Task: estimate the ωB97M-V//r²SCAN+rVV10 result for the reaction N-H* + Hf(NEtMe)4 → N-Hf(NEtMe)3* + HNEtMe (Hf(NEtMe)4 = tetrakis(ethylmethylamido)hafnium) at a full inhibitor layer of acetic acid (bound by AcOH + NH2* → C2H3O2* + NH3; 4.3 per nm²) on a-Si3N4 with an areal density of 4.3 per nm² for NH2 and 4.3 per nm² for NH (surface cell area 1.16 nm²) (remark: not checked against measurements; its edge-sharing tetrahedra may be unusually reactive; one patch of a glass that a learned potential made; the slab has a lower form).
Answer: transition-state energy (relative to the separated reactants) 0.67 eV, shift of the transition-state energy by the inhibitor (inhibited less uninhibited surface, each at its best site) 1.48 eV, reaction energy (from the separated reactants to the adsorbed products) 0.04 eV and reaction energy (from the separated reactants to the separated products) -0.51 eV

Task: estimate the ωB97M-V//r²SCAN+rVV10 result for the reaction Ru(tmm)(CO)3 → Ru(tmm)(CO)2* + CO (Ru(tmm)(CO)3 = tricarbonyl(trimethylenemethane)ruthenium) at a full inhibitor layer of bis(dimethylamino)dimethylsilane (bound by SiMe2(NMe2)2 + H* → SiC4H12N* + C2H7N; 0.7 per nm²) on amorphous SiO2 with a methylated surface, used as a model of SiOCH, having 2.8 Si-CH3 and 1.4 OH per square nanometer (surface cell area 1.45 nm²) (remark: not checked against measurements; from a constrained structure, not a true saddle; one patch of a glass that a learned potential made; the constraint may raise the top; the slab may have a lower form).
Answer: transition-state energy (relative to the separated reactants) 2.02 eV, activation barrier (from the adsorbed state) 2.65 eV and shift of the transition-state energy by the inhibitor (inhibited less uninhibited surface, each at its best site) 0.91 eV

Q: What does HSE06-D3(BJ)//r²SCAN+rVV10 give for the reaction [C8H17S]* + MoO2Cl2 → Cl* + [C8H17S]MoO2Cl at a full inhibitor layer of 1-octanethiol (bound by OctSH + OH* → C8H17S* + H2O; 4.5 per nm²), less one molecule per cell, on amorphous Al2O3 with 7.2 OH per nm² (1.11 nm² cell) (remark: not checked against measurements; from a constrained structure, not a true saddle; one patch of a glass that a learned potential made; the slab has a lower form; the true top may be higher)?
A: The transition-state energy (relative to the separated reactants) is -0.69 eV and the activation barrier (from the adsorbed state) is 0.64 eV.

Task: estimate the r²SCAN+rVV10 result for the reaction Ta(NMe2)5 → Ta(NMe2)4* + NMe2* (Ta(NMe2)5 = pentakis(dimethylamido)tantalum) on bare (110) face of tungsten (surface cell area 1.13 nm²) (remark: this method missed its lab check on barriers).
Answer: transition-state energy (relative to the separated reactants) -2.55 eV

Q: What does rev-vdW-DF2//r²SCAN+rVV10 give for the reaction [C5H14NSi]* + AlMe3 → Me* + [C5H14NSi]AlMe2* (AlMe3 = trimethylaluminium) at a full inhibitor layer of (dimethylamino)trimethylsilane (bound by SiMe3(NMe2) → SiC5H14N* + ½ H2; 1.9 per nm²) on bare (0001) face of ruthenium (surface cell area 1.57 nm²) (remark: not checked against measurements; an unconfirmed saddle)?
A: The transition-state energy (relative to the separated reactants) is 0.78 eV and the activation barrier (from the adsorbed state) is 1.39 eV.

Q: What does optB88-vdW//r²SCAN+rVV10 give for the reaction O-H* + Hf(MeCp)2Me2 → O-Hf(MeCp)Me2* + MeCpH (Hf(MeCp)2Me2 = dimethylbis(methylcyclopentadienyl)hafnium) at a full inhibitor layer of butanethiol (bound by BuSH + OH* → C4H9S* + H2O; 3.3 per nm²) on a-HfO2 slab with 6.7 surface OH per nm² (surface cell area 1.19 nm²) (remark: not checked against measurements; a higher saddle may lie on the way; a surface atom is drawn up, over an unknown barrier; an unconfirmed saddle; one patch of a glass that a learned potential made)?
A: The transition-state energy (relative to the separated reactants) is 1.84 eV, the activation barrier (from the adsorbed state) is 2.93 eV and the shift of the transition-state energy by the inhibitor (inhibited less uninhibited surface, each at its best site) is 2.05 eV.